When Y6Ir2O (P2_1/c) is calculated with DFT (r2SCAN), the C46 is -1.4 GPa.

We ran DFT (r2SCAN) on PdCu6Sn (P-6m2) and found that its C11 is 200 GPa, its C12 is 137 GPa, its C13 is 104 GPa, its C33 is 244 GPa and its C44 is 36.2 GPa.

When C8H20Cu4N2O18P4 (P-1) is calculated with r2SCAN+rVV10, the C24 is -29.3 GPa, the C25 is -1.5 GPa, the C26 is -5.2 GPa, the C34 is -15.0 GPa, the C35 is -1.0 GPa and the C36 is -2.9 GPa.

When AlH3 (Pnnm) is calculated with DFT (r2SCAN), the C44 is 19.5 GPa, the C55 is 30.7 GPa and the C66 is 36.3 GPa.

When InTeS2 (R-3m) is calculated with r2SCAN+rVV10, the C11 is 69.1 GPa, the C12 is 56.9 GPa, the C13 is 38.6 GPa, the C33 is 221 GPa, the C44 is 3.0 GPa and the C14 is 2.9 GPa.

We ran DFT (r2SCAN) on LaY2Ni4Al2 (C2/m) and found that its C11 is 124 GPa, its C12 is 69.2 GPa, its C13 is 75.9 GPa, its C22 is 158 GPa, its C23 is 75.7 GPa and its C33 is 140 GPa.

When monoclinic cerium(III) phosphate is calculated with r2SCAN+U, the C46 is -12.6 GPa.

When Fe3Ni8 (C2/m) is calculated with DFT (r2SCAN), the C44 is 138 GPa, the C55 is 85.8 GPa, the C66 is 139 GPa, the C15 is -34.0 GPa, the C25 is 0.9 GPa and the C35 is 37.3 GPa.